First-principles data

Compound	System	Theory	Ionization energy [eV]
CrCl3	2D sheet	LDA	6.70